Simulation summary

Compound  Space group  System  Functional  Remark  Result
monoclinic Si<sub>3</sub>CSn<sub>2</sub>  Cm, No. 8  -  LDA  doubtful: it includes the strain energy of another functional's geometry  formation energy 0.27 eV/atom
monoclinic In<sub>6</sub>NPAs<sub>4</sub>  C2, No. 5  neutral phosphorus antisite on the arsenic site (P<sub>As</sub>) (site 2 of 4), 36-atom host supercell, chemical potentials taken from the elemental phases  PET-OMAD-S (machine-learned potential)  -  formation energy 0.00 eV
tetragonal ordered Zr<sub>0.25</sub>Ti<sub>0.75</sub>PtPd<sub>2</sub>  I4/mmm, No. 139  -  HSE06  doubtful: the average over energy may be far from the value at the Fermi level itself, and can even change the other way  density of states within about 0.4 eV of the Fermi level 0.344 states/eV per atom
rhombohedral Ga<sub>3</sub>Ag<sub>3</sub>Mg  R-3m, No. 166  -  PET-OMAD-S (machine-learned potential)  without LO-TO splitting  highest zone-center phonon frequency 232 cm-1
orthorhombic TaTlSe<sub>3</sub>  Pnma, No. 62  (001) slab, 22.1 Å thick layer  HSE06  -  mean distance to the nearest neighbour 2.600 Å; distance between the film's outermost nuclei 21.77 Å; shortest distance between two atoms 2.358 Å
zinc-blende MgSe  F-43m, No. 216  substitutional titanium impurity at the magnesium site (Ti<sub>Mg</sub>), site fraction 1/27  r2SCAN+D3(BJ)  doubtful: it includes the strain energy of another functional's geometry  substitution energy 1.48 eV
tetragonal Cu<sub>5</sub>AgP  P4/mmm, No. 123  neutral copper antisite on the phosphorus site (Cu<sub>P</sub>), 28-atom host supercell, chemical potentials taken from the elemental phases  PET-OMAD-S (machine-learned potential)  -  formation energy 1.39 eV
trigonal FeBaTeO<sub>6</sub>  P312, No. 149  -  PBEsol  doubtful  volume 14.3 Å³/atom
hexagonal Ag<sub>3</sub>Te  P6<sub>3</sub>/mmc, No. 194  (11-20) slab, 9.2 Å thick layer  r2SCAN  -  surface energy 0.39 J/m2
cubic Cd<sub>3</sub>Zr  Pm-3m, No. 221  (111) slab, 15.0 Å thick layer  HSE03  -  theoretical band gap 0.00 eV
rhombohedral OsFrF<sub>6</sub>  R-3, No. 148  (11-20) slab, 12.1 Å thick layer  HSEsol  -  ionization energy 8.59 eV
orthorhombic ordered SnS<sub>0.5</sub>Se<sub>1.5</sub>  Pmn2<sub>1</sub>, No. 31  2D form, number of layers: 2  r2SCAN+D3(BJ)  doubtful  electron affinity 5.22 eV